DFT results

According to optB88-vdW//r2SCAN+rVV10, the reaction Ru(C6H6)(chd·H)* + H2 → Ru(chd·H)(H2)* + C6H6 (with the co-reactant's H-H bond parted) on Ru(C$_6$H$_6$)(chd)-exposed amorphous HfO$_2$ (6.7 OH·nm⁻²) carrying O-Ru(C$_6$H$_6$)(chd·H)* from reaction with O-H* (A = 1.19 nm² per cell) (remark: not checked against measurements; a structure isn't fully relaxed; one patch of a glass that a learned potential made) has an E(adsorbed products) − E(separated reactants) of -0.48 eV, a reaction energy from the separated reactants to the separated products of 0.41 eV and an E$_{des}$ of the gaseous product of 0.89 eV.